With r2SCAN, we obtain for Al₅CoRu₄ (space group P4/mmm) (lattice fixed to that of Cu₄CoAl₅) a density of states within about 0.2 eV of the Fermi level of 0.641 states/eV per atom.
Calculations on Ga₂Al₂SSe₅ (space group P3̄m1) with PBEsol+D3 yield a density of states within about 0.2 eV of the Fermi level of 0.152 states/eV per atom.
Calculations on CrAl (space group P4/nmm) with r2SCAN yield a density of states within about 0.2 eV of the Fermi level of 0.423 states/eV per atom, a mean Fermi velocity of 4.088 10⁵ m/s, a shear modulus (Hill average) of 117.7 GPa, a Young's modulus (Hill average) of 287.3 GPa, an elastic constant C11 of 321.8 GPa and an elastic constant C12 of 99.77 GPa.
As measured, Hg (R-3m) has a C11 of 36 GPa (trigonal, single crystal, solid mercury), a C12 of 28.9 GPa (rhombohedral, single crystal, 83 K), a C13 of 30.3 GPa (rhombohedral, single crystal, 83 K) and a C33 of 50.5 GPa (rhombohedral, single crystal, 83 K, adiabatic). Calculations on rhombohedral elemental mercury with PBEsol yield a density of states within about 0.2 eV of the Fermi level of 0.323 states/eV per atom, an elastic constant C11 of 58.56 GPa, an elastic constant C12 of 38.46 GPa, an elastic constant C13 of 38.84 GPa and an elastic constant C33 of 31.16 GPa.
With PBEsol, we obtain for KCu4S3 (space group P4/mmm) (-2% biaxial strain in the (001) plane) a density of states within about 0.2 eV of the Fermi level of 0.423 states/eV per atom, an energy relative to the unstrained cell of 3.008 meV/atom and a mean in-plane stress, positive in tension of -1.542 GPa.
With WC, we obtain for TiZrHf₂N₄ (space group C2/m) (+2% strain along the [100] axis, no transverse cell relaxation) a density of states within about 0.2 eV of the Fermi level of 0.371 states/eV per atom.
Calculations on Ni₄Y₂MgGe₃ (space group P4̄m2) with r2SCAN+rVV10 yield a density of states within about 0.2 eV of the Fermi level of 0.596 states/eV per atom.
Calculations on Zr₄HfN₄ (space group I4/m) with r2SCAN yield a density of states within about 0.2 eV of the Fermi level of 0.414 states/eV per atom.
Calculations on Al₃AuSc₂ (space group P3m1) (lattice fixed to that of Sc₂AuGa₃) with PBEsol yield a density of states within about 0.2 eV of the Fermi level of 0.447 states/eV per atom.
Calculations on Co2Si3 (space group P-3m1) with GAM yield a density of states within about 0.2 eV of the Fermi level of 0.335 states/eV per atom.
Calculations on Al₃Rh₃Co₂ (space group P4/mmm) with HSE06 yield a density of states within about 0.2 eV of the Fermi level of 0.221 states/eV per atom, a spin polarisation near the Fermi level of -33.13 % and a largest spin moment on one atom of 1.979 μB.
With LDA, we obtain for Hg2PbS3 (space group P-3m1) a density of states within about 0.2 eV of the Fermi level of 0.150 states/eV per atom.
With PBEsol, we obtain for AlCoIrMn (space group P4/nmm) (+2.4% strain along the [001] axis, no transverse cell relaxation) a density of states within about 0.2 eV of the Fermi level of 0.670 states/eV per atom, a spin polarisation near the Fermi level of 83.40 %, a largest spin moment on one atom of 3.038 μB, an orbital moment of the most magnetic element of 0.050 μB, an energy relative to the unstrained cell of 6.226 meV/atom and a uniaxial stress, positive in tension of 6.665 GPa.
Calculations on monoclinic tungsten diphosphide ([010]–[100] shear strain: +3.38%) with HSE06 yield a density of states within about 0.2 eV of the Fermi level of 0.178 states/eV per atom.
Calculations on Nb₂PtS₆ (space group C2/m) (at a pressure of 4.5 GPa) with TM yield a density of states within about 0.2 eV of the Fermi level of 0.151 states/eV per atom.
With PBEsol, we obtain for AgAl (space group Pmma) a density of states within about 0.2 eV of the Fermi level of 0.186 states/eV per atom.
With mBEEF, we obtain for Sb₂RuFeO₆ (space group P4/mmm) a density of states within about 0.2 eV of the Fermi level of 0.280 states/eV per atom, a spin polarisation near the Fermi level of -50.54 % and a largest spin moment on one atom of 4.052 μB.
Calculations on GaCuNi₂ (space group P4/mmm) with HSE06 yield a density of states within about 0.2 eV of the Fermi level of 0.183 states/eV per atom.
With OFR2, we obtain for In₂Cr₅Ti (space group P4̄m2) a density of states within about 0.2 eV of the Fermi level of 0.742 states/eV per atom.
With HSE06+D3(BJ), we obtain for PtHfSe₂Te₂ (space group P3m1) (lattice fixed to that of TiPtSe₂Te₂) a density of states within about 0.2 eV of the Fermi level of 0.078 states/eV per atom.
Calculations on AlScMg₂ (space group I4/mmm) (lattice fixed to that of Mg₂ScZn) with r2SCAN yield a density of states within about 0.2 eV of the Fermi level of 0.521 states/eV per atom.
With r2SCAN, we obtain for Cr₂Ca₆O (space group Fm3̄m) (remark: not the ground state) a density of states within about 0.2 eV of the Fermi level of 0.593 states/eV per atom, a spin polarisation near the Fermi level of -17.12 % and a largest spin moment on one atom of 4.676 μB.
Calculations on CdTa₂Br₆ (space group C2/m) with r2SCAN+rVV10 yield a density of states within about 0.2 eV of the Fermi level of 0.239 states/eV per atom.
Calculations on B2 CuTi (space group Pm-3m) with PBEsol yield a density of states within about 0.2 eV of the Fermi level of 0.897 states/eV per atom, a mean Fermi velocity of 2.848 10⁵ m/s, a spin polarisation near the Fermi level of 0.69 % and a largest spin moment on one atom of 0.580 μB.